Computed values

| Formula | Case | Method | Remark | E_onset(with defect) − E_onset(without defect) for the same atom's O K-edge absorption [eV] | E_centroid(with defect) − E_centroid(without defect) for the same atom's O K-edge absorption [eV] |
|---|---|---|---|---|---|
| low-density amorphous InGaZnO4 (4.75 g/cm³) | O atom (of a hydroxyl; neighbours Ga at 1.87 Å (which has 4 O), Ga at 1.90 Å (4 O); H at 1.000 Å; 1.0 Å from the defect) at interstitial H (charge +1; as a hydroxyl; nearest metals Ga at 2.5 Å, Ga at 2.5 Å, Zn at 2.6 Å, In at 2.9 Å and In at 3.2 Å) | r2SCAN with half a core hole | such values missed their lab check; a learned potential made the glass; the structure isn't a minimum in HSE06 | 2.64 | 1.72 |